Simulation summary

formula, case, method, remark, result
an adatom of Cr on free-standing monolayer 2H-MoSe2, -, r2SCAN+rVV10, not checked against measurements, binding energy of the free neutral atom to the sheet (positive if bound) 1.16 eV
"SiO2 etching by aqueous OH⁻ plus N(CH3)4⁺ (cluster Si(OH)3-OSi(OH)3, Si-O bond broken)", "reactants plus 3 explicit H2O, preformed etchant complex conc. 1 M, associative mechanism", PBE0-D3(BJ)/SMD//B3LYP-D4, this method missed its lab check, "Gibbs free energy of association of the separated reactants into the reactant complex at 25 °C -41.2 kJ mol⁻¹; Gibbs free energy of the first transition state (Si-O bond formation and 2 H transfers) relative to the separated reactants at 25 °C 16.9 kJ mol⁻¹; ΔG(INT) vs. separated reactants (adduct, 25 °C) -8.2 kJ mol⁻¹; Gibbs free energy of TS2 (Si–O bond cleavage) relative to the separated reactants at 25 °C 15.4 kJ mol⁻¹; product-complex free energy at 25 °C, referenced to the free reactants -26.8 kJ mol⁻¹"